crystal; symmetry; case; method; remark; result
the reaction SiO* → O* + Si* on Mo(111); -; -; harmonic transition-state theory on rev-vdW-DF2; this method missed its lab check on barriers; "log10 of the forward rate constant in s⁻¹ at 200 °C 8.1; log10 of the forward rate constant in s⁻¹ at 300 °C 8.9; log10 of the forward rate constant in s⁻¹ at 400 °C 9.5; log10 of the reverse rate coefficient in s⁻¹ per surface site at 300 °C, for unit coverages of the reacting species 5.5; log10 of the reaction probability per gas-surface collision at 300 °C 0.0"
low-density amorphous structure of InGaZnO4 at 5.53 grams per cubic centimetre; -; "In atom (with a share of the trapped electrons; neighbours O at 2.14, 2.23 and 2.25 Å; nearest metal Zn at 2.67 Å; 2.87 Å from the defect) at an O vacancy holding one H (charge -1; as H on metal; the missing O was bonded to 1 In, 1 Ga and 1 Zn; nearest metals Zn at 1.8 Å, In at 2.4 Å, Ga at 2.8 Å, In at 2.9 Å and Zn at 3.0 Å)"; HSE06 ΔSCF on r2SCAN geometries; "not checked against measurements; a learned potential made the glass; metals trap two of the electrons, and in HSE06 such forms are almost never as stable as charge +1; includes a lasting rearrangement of the glass; without the cell's charged background, about 0.2 eV higher per unit of positive charge"; In 3d core-level shift (CLS) from the mean In binding energy in the pristine film -0.60 eV
reaction Cu(P(CH3)3)(acac)* → Cu(P(CH3)3)* + acac* on Cu(111); -; acac: acetylacetonate; RPBE//rev-vdW-DF2; -; transition-state energy relative to the gas-phase reactant 0.63 eV
SiGe; F-43m; recoiling Ge atom, bonded to 4 Si, 144-atom cell at 0 K, kicked along [1 0.08 0.09], 55° from pointing at a bonded neighbour, on a line that passes 1.4 Å from the Si atom 4.4 Å ahead, one trajectory after a recoil of 20.6 eV; r2SCAN molecular dynamics; -; "distance of the primary knock-on atom (PKA) from its initial position at 59.36 fs 3.42 Å; distance of the primary knock-on atom (PKA) from its initial position at 88.63 fs 3.95 Å; distance of the primary knock-on atom (PKA) from its initial position at 132.4 fs 3.91 Å; distance of the primary knock-on atom (PKA) from its initial position at 196.99 fs 4.17 Å; distance of the primary knock-on atom (PKA) from its initial position at 297.48 fs 5.78 Å; distance of the primary knock-on atom (PKA) from its initial position at 446.68 fs 5.29 Å"
gaseous tricarbonyl(methylcyclopentadienyl)manganese (Mn(MeCp)(CO)3); -; "C atom (bonded to O and Mn; one of 3 alike), isolated molecule"; RPBE ΔSCF on r2SCAN+rVV10 geometries; its lab check passed, but lacked some of these elements; "C 1s core ionization energy (vacuum-level reference, calibrated using one measured peak) 292.24 eV; C 1s XPS peak shift in binding energy, referenced to C with 4 bonded H neighbours in CH4 vapour 1.40 eV"
GaAs (F-43m) with Ge on 1.56% of the As sites (3.4×10²⁰ cm⁻³); -; periodic array of neutral dopants, at the undoped r2SCAN lattice, no spin-orbit coupling; TASK on r2SCAN geometries; the same calculation in HSE06 missed its lab check; "Burstein–Moss shift ΔE_BM (undoped host, rigid bands, same hole concentration) 0.284 eV; optical effective mass m*_opt (undoped host, rigid bands, same hole concentration) 0.385 m_0; unscreened ħω_p (undoped host, rigid bands, same hole concentration) 1.11 eV"
one H2S molecule on free-standing graphene with a six-atom hole (one ring) whose 6 rim atoms are replaced by N; -; -; r2SCAN+rVV10; "r2SCAN+rVV10 missed its lab check on the few such cases measured; the molecule can also react with the sheet"; "ΔE_TS for permeation (vs. free gas) 0.79 eV; adsorption energy (in its physisorption well on the way in, negative if bound) -0.480 eV; adsorption energy (in its physisorption well on the way out, negative if bound) -0.420 eV"
the coincidence interface of Ru(0001) with N-terminated TiN(111); -; matched at 16:13 surface cells, rotated by 13.9°, TiN strained by 0.3% and 0.3%; r2SCAN+rVV10; "the same calculation in r2SCAN missed its lab check; an idealized interface"; work of adhesion per unit area 3.36 J m-2
the gas-phase dissociative ionization e⁻ + Si(vinyl)F → SiF⁺ + C2H3 + 2 e⁻; -; -; B2GP-PLYP-D3(BJ)//ωB97X-D3(BJ); not checked against measurements; thermodynamic energy threshold E_thr at 0 K 10.98 eV
CH adsorbed on Ru(0001) precovered with 7.9 F per nm²; -; 1.02 nm² cell; rev-vdW-DF2; this method missed its lab check on clean surfaces; "formation energy with CH4(g) and H2(g) as reference states 0.55 eV; change in adsorption energy relative to the clean surface (positive = weaker binding) 0.11 eV"
gaseous TiBr2⁺; -; doublet, cation of: titanium dibromide; ωB97X-D3(BJ); -; "harm. freq. (mode 1/3, ascending) 62 cm^-1; harm. freq. (mode 2/3, ascending) 361 cm^-1; harm. freq. (mode 3/3, ascending) 462 cm^-1"
α-cristobalite SiO2(101) with 2.4 OSiMe3 and 2.4 OH per nm²; -; Cl atom (bonded to Al) of intact adsorbed AlMe2Cl, coverage 0.61 per nm²; PBEsol ΔSCF on r2SCAN+rVV10 geometries; "not checked against measurements; one of several forms of this termination"; core-level Cl 2p3/2 binding-energy shift (relative to Cl bonded to Al in gaseous AlMe2Cl) -2.14 eV
4H-SiC; P63mc; As on Si's site next to a vacancy of Si, 4H polytype, charge -2, spin 1/2, on the quasi-cubic site of Si and the quasi-cubic site of Si, about C1 symmetry, nucleus: Si with 4 C at 1.84 to 1.90 Å, 1.84 Å from the atom with the most spin; r2SCAN on HSE06 geometries; the isotropic part lacks core polarization; "isotropic hyperfine constant a(²⁹Si) 30.1 MHz; silicon-29 dipolar hyperfine coupling constant (A∥ − A_iso)/2 1.06 MHz"
wurtzite-type Al0.83Sc0.17N with yttrium substituted on 16.7% of the cation sites; -; stress-free, one quasi-random Al32Sc8Y8N48 cell, single domain; r²SCAN; not checked against measurements; "stress-form piezoelectric constant (e33) 2.17 C/m2; stress-form piezoelectric constant (e31) -0.70 C/m2; stress-form piezoelectric constant (e15) -0.33 C/m2; e31,f -1.89 C/m2"
HCl adsorbed on Ir(111) precovered with 7.8 Cl per nm²; -; 1.03 nm² cell; RPBE//rev-vdW-DF2; "the same calculation in rev-vdW-DF2 missed its lab check on clean surfaces; the search may have missed a lower arrangement of the layer"; energy of adsorption (negative = exothermic) 0.07 eV
gaseous TaF3Cl; -; name: chlorotrifluorotantalum; ωB97M-V without VV10//ωB97X-D3(BJ); not checked against measurements; isotropic static electronic polarizability 8.06 Å³
a-InGaZnO (In:Ga:Zn = 1:1:2); -; "O atom (neighbours Ga at 1.92 Å (which has 4 O), Zn at 1.97 Å (4 O), Zn at 1.99 Å (4 O), Zn at 2.05 Å (4 O); 2.48 Å from the defect) at an O vacancy (charge +2; the missing O was bonded to 1 In and 3 Zn; nearest metals Zn at 2.0 Å, Zn at 2.0 Å, Zn at 2.3 Å, In at 2.4 Å and In at 3.3 Å)"; r²SCAN; "such values missed their lab check; a learned potential made the glass; includes a lasting rearrangement of the glass"; "¹⁷O QCC (C_Q) 2.09 MHz; η (EFG) 0.82"
free pair of neutral gallium and technetium atoms; -; lowest electronic state found, classical scattering by the repulsive part of the potential, by centre-of-mass energy; scalar-relativistic MP2; not checked against measurements; "elastic momentum-transfer cross section Q_m at 100 eV 4.21 Å²; elastic momentum-transfer cross section Q_m at 300 eV 2.63 Å²; elastic momentum-transfer cross section Q_m at 1000 eV 1.44 Å²; elastic momentum-transfer cross section Q_m at 3000 eV 0.785 Å²"
InN; -; vacancy on the N sublattice, charge +3, no free-carrier scattering, 1e20 defects/cm³, averaged over directions; r2SCAN + T-matrix and Boltzmann transport; "this method missed its lab check on dopants that give free carriers; the defect's scattering is probably a little low; a lower structure may have been missed; this charge state may not be the stable one"; "relative reduction in κ_ph (300 K) 66 %; defect-induced thermal resistivity at 300 K 17 m K/kW"
AlN(0001) slab in which three of every four top aluminum atoms carry NH2 and the fourth carries NH3; -; reaction N-H* + MoOCl4 → N-MoOCl3* + HCl, 1.00 nm² cell, gas at 10 Pa; transition-state theory on HSE06-D3(BJ)//r2SCAN+rVV10; "r2SCAN+rVV10 missed its lab check on sticking probabilities; other bonds change too; the adsorbed by-product has given its proton to another atom; the polar slab has an unscreened field"; log10 of the rate constant of the reverse reaction in s⁻¹ at 250 °C -1.0
reaction [Ti(OH)4(H2O)2] + C4H7NO4 ⇌ [Ti(C4H5NO4)(OH)2(H2O)] + 3 H2O in aqueous solution; -; ligand, in any protonation state: iminodiacetate; ωB97M-V/SMD//B3LYP-D4 with 12 explicit outer waters; not checked against measurements, and ωB97M-V/SMD's mean absolute error on binding constants is 1.8 log units; "common logarithm of the reaction equilibrium constant at 25 °C 13.3; standard Gibbs free energy of reaction at 25 °C -75.9 kJ mol⁻¹"
splitting of Al(CH3O)(CH3)2* into Al(CH3O)(CH3)* and CH3* on the Al3Ta(110) surface with aluminum as the outermost layer; -; -; r2SCAN+rVV10//rev-vdW-DF2; "the same calculation in rev-vdW-DF2 missed its lab check; only an estimate, as no saddle converged; the top lies below the separated reactants or products"; "reaction barrier measured from the adsorbed reactant 0.15 eV; transition-state energy relative to the gas-phase reactant -2.09 eV"
gas-phase reaction Al(C2H5)2(CH3O) → AlH(C2H5)(CH3O) + C2H4; -; -; rev-vdW-DF2//PBE0-D3(BJ); the same calculation in ωB97M-V missed its lab check; reaction enthalpy Δ_rH at T = 298 K 111.9 kJ mol⁻¹
monoclinic P21/c ZrO2 with 18.8% cation-site Y doping and 4.69% of O sites vacant for charge compensation; -; stress-free, one quasi-random Zr26Y6O61 cell; r2SCAN+rVV10; -; "direction-averaged clamped-strain static permittivity 18.7; mean high-frequency relative permittivity 4.61; lowest principal low-frequency permittivity at constant strain, electronic plus ionic 16.5; intermediate principal value of the clamped static dielectric tensor 19.2; largest principal low-frequency dielectric constant, clamped (fixed strain) 20.3"